Q: What does r²SCAN give for a Ga atom (bonded to 4 O; 2.85 Å from the defect) at an O vacancy with one H 2.8 Å away (charge -1; as H on metal; the missing O was bonded to 2 Ga and 2 Zn; the metals nearest to the vacant site are Ga at 1.5 Å, Ga at 1.6 Å, Zn at 2.5 Å, Zn at 2.8 Å and Ga at 3.6 Å) in low-density a-InGaZnO4 (ρ = 5.24 g/cm³) (remark: not checked against measurements; a learned potential made the glass; metals trap two of the electrons, and in HSE06 such forms are almost never as stable as charge +1; without the cell's charged background, about 0.2 eV higher per unit of positive charge; with the core hole its sign may differ)?
A: The Ga 1s binding energy shift without final-state effects, relative to the Ga average in the defect-free film is -0.02 eV and the defect-induced initial-state shift in the Ga 1s binding energy of the same atom is -0.09 eV.

Q: What does r²SCAN give for a Ga atom (bonded to 5 O; 3.77 Å from the defect) at interstitial H (charge -1; as H on metal; nearest metals Zn at 1.7 Å, Zn at 2.0 Å, In at 2.4 Å, In at 2.8 Å and Ga at 3.6 Å) in a-In–Ga–Zn–O with cation ratio In:Ga:Zn = 2:3:1 (remark: not checked against measurements; a learned potential made the glass; usually not the lowest form at this charge; includes a lasting rearrangement of the glass; without the cell's charged background, about 0.2 eV higher per unit of positive charge; with the core hole its sign may differ)?
A: The Ga 1s binding energy shift without final-state effects, relative to the Ga average in the defect-free film is -0.46 eV and the defect-induced initial-state shift in the Ga 1s binding energy of the same atom is 0.15 eV.

Q: What does r²SCAN give for a Ga atom (bonded to 4 O; to 5 O without the defect; 3.61 Å from the defect) at an O vacancy with one H 2.5 Å away (charge -1; as H on metal; the missing O was bonded to 3 Ga; the metals nearest to the vacant site are Ga at 1.1 Å, Ga at 1.6 Å, Ga at 2.5 Å, Ga at 3.1 Å and Ga at 3.4 Å) in amorphous Ga2O3 (remark: not checked against measurements; a learned potential made the glass; metals trap two of the electrons; without the cell's charged background, about 0.2 eV higher per unit of positive charge; with the core hole its sign may differ)?
A: The Ga 1s binding energy shift without final-state effects, relative to the Ga average in the defect-free film is -0.10 eV and the defect-induced initial-state shift in the Ga 1s binding energy of the same atom is 0.00 eV.

Task: estimate the r²SCAN result for a Ga atom (with a share of the trapped electrons; neighbours O at 1.82, 1.96 and 2.01 Å; nearest metal In at 2.64 Å; 1.63 Å from the defect) at an O vacancy (charge 0; the missing O was bonded to 2 In and 1 Ga; nearest metals Ga at 1.6 Å, In at 1.7 Å, In at 2.7 Å, In at 2.9 Å and Ga at 3.4 Å) in amorphous oxide of In and Ga in the atomic ratio 1:2 (remark: not checked against measurements; a learned potential made the glass; with the core hole its sign may differ).
Answer: Ga 1s binding energy shift without final-state effects, relative to the Ga average in the defect-free film 0.22 eV and defect-induced initial-state shift in the Ga 1s binding energy of the same atom 0.02 eV

Q: What does r²SCAN give for a Ga atom (neighbours O at 1.80, 1.88, 1.88 and 1.88 Å; nearest metal Zn at 2.96 Å) in amorphous oxide of Ga and Zn in the atomic ratio 1:1 (quenched structure 7, no defects) (remark: not checked against measurements; a learned potential made the glass)?
A: The Ga 1s binding energy shift without final-state effects, relative to the Ga average in the defect-free film is -0.13 eV.

Task: estimate the r²SCAN result for a Ga atom (bonded to 4 O and 1 H; to 4 O without the defect; 1.81 Å from the defect) at an O vacancy with one H 2.1 Å away (charge -1; as H on metal; the missing O was bonded to 3 Ga; the metals nearest to the vacant site are Ga at 1.5 Å, Ga at 1.7 Å, Ga at 2.5 Å, Ga at 3.5 Å and Zn at 3.5 Å) in amorphous oxide of Ga and Zn in the atomic ratio 5:1 (remark: not checked against measurements; a learned potential made the glass; metals trap two of the electrons; without the cell's charged background, about 0.2 eV higher per unit of positive charge; with the core hole its sign may differ).
Answer: Ga 1s binding energy shift without final-state effects, relative to the Ga average in the defect-free film -0.11 eV and defect-induced initial-state shift in the Ga 1s binding energy of the same atom -0.24 eV

Q: What does r²SCAN give for a Ga atom (with a share of the trapped electrons; neighbours O at 1.86, 1.94 and 1.95 Å; nearest metal Ga at 2.53 Å; 1.42 Å from the defect) at an O vacancy with one H 2.6 Å away (charge -1; as H on metal; the missing O was bonded to 3 Ga; the metals nearest to the vacant site are Ga at 1.4 Å, Ga at 1.6 Å, Ga at 2.2 Å, Ga at 3.4 Å and Zn at 3.4 Å) in amorphous Ga-Zn oxide (Ga:Zn = 2:1) (remark: not checked against measurements; a learned potential made the glass; metals trap two of the electrons; without the cell's charged background, about 0.2 eV higher per unit of positive charge; with the core hole its sign may differ)?
A: The Ga 1s binding energy shift without final-state effects, relative to the Ga average in the defect-free film is -0.06 eV and the defect-induced initial-state shift in the Ga 1s binding energy of the same atom is -0.28 eV.